Computed values

Q: What does HSE06+D3 give for Hg2P2Se6 in #15?
A: The computed least direct gap is 1.94 eV, the density is 6.37 g/cm³ and the energy above competing phases is -36 meV/atom.
Experimentally, it has a density of 6.05 g/cm³ (monoclinic, directly measured, not X-ray).

Q: What does HSE06 give for LiMnO4 (lithium permanganate) in #63?
A: The computed least direct gap is 2.64 eV.

Q: What does HSE06 give for the cesium titanium sulfide Cs2TiS3 in #63?
A: The computed least direct gap is 2.23 eV.

Task: estimate the r²SCAN+rVV10 result for KPbOF in #129.
Answer: computed least direct gap 3.49 eV